Q: What does r²SCAN give for Pt<sub>3</sub>Ba (space group R-3m, No. 166)?
A: The volume is 24.6 Å³/atom.

Task: estimate the r²SCAN result for Pd-site Cu in Pd<sub>3</sub>Se<sub>8</sub> (space group R-3, No. 148) (1 in 9).
Answer: substitution energy 0.53 eV

Task: estimate the r²SCAN+rVV10 result for Be-site Al (next to 10 Be, 1 Ni and 3 Zn) in ZnNiBe<sub>6</sub> (space group R-3m, No. 166) (1 in 24).
Answer: density of states within about 0.4 eV of the Fermi level 0.174 states/eV per atom

Q: What does GGA-PBEsol give for a (100) slab of RuNiCaGe<sub>2</sub> (space group I-4m2, No. 119) (6.0 Å film)?
A: The work function is 4.22 eV.

Task: estimate the HSE06 result for ordered SrS<sub>0.25</sub>Se<sub>0.75</sub> (space group P2/c, No. 13).
Answer: energy of formation -2.28 eV/atom

Q: What does r²SCAN+rVV10 give for a (100) slab of anti-B-sesquioxide-type magnesium nitride (15.3 Å film)?
A: The ionization energy is 4.34 eV.

Q: What does r²SCAN+D4 give for AuKS<sub>3</sub> (space group C2/c, No. 15)?
A: The calculated widest gap near the Fermi level is 2.050 eV and the calculated gap between filled and empty levels is 2.050 eV.

Task: estimate the GGA-PBEsol result for CaTa2O6 (space group C2/m).
Answer: lowest optical phonon at the zone centre (negative if imaginary) 113.9 cm⁻¹

Q: What does TM give for GaHg<sub>2</sub>CuS<sub>4</sub> (space group I-42m, No. 121) (remark: doubtful: it includes the strain energy of another functional's geometry)?
A: The energy of formation is -0.33 eV/atom.

Q: What does GGA-PBEsol give for Ru<sub>2</sub>CaBSi<sub>2</sub> (space group P4/mmm, No. 123)?
A: The volume is 14.7 Å³/atom.

Task: estimate the HSE06+D3(BJ) result for Te-site Bi (site 2 of 2) in Pt<sub>3</sub>SSe<sub>3</sub>Te<sub>2</sub> (space group Cm, No. 8) (1 in 12).
Answer: density of states within about 0.4 eV of the Fermi level 0.142 states/eV per atom

Q: What does HSE06 give for Co<sub>6</sub>Nb<sub>4</sub>Ta<sub>3</sub> (space group R-3m, No. 166)?
A: The density of states within about 0.4 eV of the Fermi level is 0.690 states/eV per atom.

Task: estimate the r²SCAN result for the (010) surface of MnBSi (space group P21/m) (4.3 Å film) (remark: doubtful).
Answer: density of states within about 0.2 eV of the Fermi level 0.397 states/eV per atom, spin polarisation near the Fermi level -50.25 % and largest spin moment on one atom 2.973 μB

Task: estimate the HSE06 result for a (11-20) slab of Sn<sub>4</sub>SbP<sub>2</sub> (space group R-3m, No. 166) (10.2 Å film) (remark: doubtful: it includes the strain energy of another functional's geometry).
Answer: surface energy 0.39 J/m2

Q: What does HSE06 give for hexagonal diamond Si (space group P63/mmc)?
A: The calculated smallest direct gap is 1.683 eV.
In experiments on Si (phase not stated), the smallest direct gap is 3.4 eV (4.2 K, at Γ point).

Q: What does HSE06 give for a (100) slab of FeTlS<sub>2</sub> (space group C2/m, No. 12) (15.1 Å film) (remark: not the ground state; doubtful: it includes the strain energy of another functional's geometry)?
A: The surface energy is 0.09 J/m2.

Q: What does r²SCAN give for In-site Cd in InAgLaMg (space group F-43m, No. 216) (1 in 8)?
A: The density of states within about 0.4 eV of the Fermi level is 0.382 states/eV per atom.

Q: What does optB88-vdW give for a neutral Sb antisite on the Ca site in Pt<sub>3</sub>Ca<sub>2</sub>Sb (space group R-3m, No. 166) (24-atom cell)?
A: The density of states within about 0.4 eV of the Fermi level is 0.406 states/eV per atom.

Task: estimate the optPBE-vdW result for Al-site Mg in AlYGeO<sub>5</sub> (space group Pbam, No. 55) (1 in 4).
Answer: net spin moment of the cell 1.002 μB and largest spin moment on one atom 0.315 μB

Task: estimate the LDA result for Sn<sub>2</sub>Au (space group C2/c, No. 15).
Answer: density of states within about 0.2 eV of the Fermi level 0.423 states/eV per atom

Q: What does HSE06 give for ZnCdHg2Te4 (space group Cm) (remark: doubtful: it includes the strain energy of another functional's geometry)?
A: The energy of mixing from CdHgTe2 and ZnHgTe2 in the P3m1 structure is -0.737 meV/atom.

Q: What does HSE12s give for a (100) slab of Mo<sub>5</sub>Nb<sub>2</sub>Ta (space group I4/mmm, No. 139) (4.5 Å film) (remark: doubtful: it includes the strain energy of another functional's geometry)?
A: The surface energy is 3.08 J/m2.

Task: estimate the HSE06 result for Ni-site Cr (site 1 of 2) in trilayer nickelate La438 (1 in 6) (remark: doubtful: differences from other cells or methods may come from unequal k-meshes, smearings or other settings).
Answer: largest spin moment on one atom 3.002 μB

Task: estimate the PET-OMat-S (machine-learned potential) result for a neutral Mn-on-Ir antisite in BaMnIrAs2 (space group I-4m2) (25-atom cell, from the pure elements) (remark: not the ground state).
Answer: defect formation energy 0.26 eV